Computed values

When gray tin (elemental tin) (+1.6% biaxial strain parallel to (110)) is calculated with GFN1-xTB (tight binding), the E_strain is 5.554 meV atom⁻¹ and the average of the two in-plane principal stresses (tension taken as positive) is 1.522 GPa.
We ran DFT-PBEsol on ScAgS2 (space group P3m1, no. 156) and found that its theoretical band-gap energy is 1.34 eV.